First-principles data

At the DFT-PBE level, FePtNi6 (P4/mmm) (+3% uniaxial strain along [110]) shows a magnetic moment per atom of 0.87 μ_B/atom.